Simulation summary

- CO8Si3 (P3m1, No. 156): PBEsol effective mass of electrons 0.61 m0
- AlB5N6 (Amm2), at 1 GPa: rev-vdW-DF2 (remark: doubtful) effective mass of electrons 0.96 m0
- Ge3Si2Sn (Cc, No. 9), +1.5% biaxial strain in the (001) plane: r²SCAN effective mass of electrons 0.13 m0
- Ga3Al3P5As (P3m1), +1% biaxial strain in the (0001) plane: revPBE effective mass of electrons 0.19 m0
- Bi5Sb3Se12 (Pm, No. 6): PBE+D3(BJ) effective mass of electrons 0.22 m0
- tetragonal rutile O2Sn, +2% biaxial strain in the (001) plane, other dimensions held: PBE effective mass of electrons 0.15 m0; vs lab value: unstrained O2Sn (P42/mnm): electron mass = 0.3 m_e (density-of-states)
- ferroelectric LiNbO3 (R3c), -3% uniaxial strain along [1-100], other dimensions held: AM05 (remark: doubtful) effective mass of electrons 1.09 m0
- ordered Ta0.5Nb0.5N (Imm2, No. 44): PBE effective mass of electrons 0.48 m0
- GeHf2O8Zr (Cm, No. 8): PBEsol effective mass of electrons 0.98 m0
- BaHf2O6Pb (P4/mmm, No. 123), +4.5% shear strain between [110] and [001]: LDA effective mass of electrons 0.87 m0
- AlGa2InO6 (R3, No. 146), +0.5% uniaxial strain along [1-100]: r²SCAN effective mass of electrons 0.27 m0
- Cr2K3LiO8 (P-3m1, No. 164): PBEsol (remark: doubtful) effective mass of electrons 5.16 m0
- GaTe, atomically thin sheet: PBE effective mass of electrons 0.28 m0
- GaIn3SSe3 (P3m1, No. 156): PBE+D3(BJ) effective mass of electrons 0.09 m0
- AlAsGaP (Pmm2, No. 25), +2.4% biaxial strain in the (010) plane: PBE effective mass of electrons 0.09 m0
- NaLi2O3 (Amm2): PBEsol effective mass of electrons 0.80 m0